Mg2Al2O5 in P-1 / DFT (r2SCAN) / theoretical least direct gap 5.68 eV
SrMnWO6 in Pmmm / r2SCAN+U / theoretical least direct gap 1.35 eV
HgMnTe in P4/nmm / hybrid DFT (HSE06) / theoretical least direct gap 1.91 eV / theoretical band gap with spin-orbit coupling 1.45 eV / density 6.10 g/cm³ / energy above competing phases 31 meV/atom
FeGa2Al in P42/mnm / DFT (r2SCAN) / theoretical least direct gap 0.76 eV
Cs2Cd3Te4 in Ibam / hybrid DFT (HSE06) / theoretical least direct gap 2.49 eV / theoretical band gap with spin-orbit coupling 2.24 eV; vs observed: band gap 2.45 eV (single crystal, direct, undoped), band gap 2.45 eV (direct)
Fe2SBr2 in C2 / DFT (r2SCAN) / theoretical least direct gap 1.10 eV
K3Li2Ti2F11 in Pmma / r2SCAN+U / theoretical least direct gap 1.82 eV
MgAlGeN3 in P61 / DFT (r2SCAN) / theoretical least direct gap 3.32 eV
Na4WO5 in P-1 / hybrid DFT (HSE06) / theoretical least direct gap 5.06 eV / theoretical band gap with spin-orbit coupling 4.98 eV
TiAuGa in F-43m / DFT (r2SCAN) / theoretical least direct gap 1.13 eV
HgWI6 in P-1 / HSE06+D3 / theoretical least direct gap 0.83 eV / density 6.96 g/cm³
TlSnF3 in Cc / hybrid DFT (HSE06) / theoretical least direct gap 3.87 eV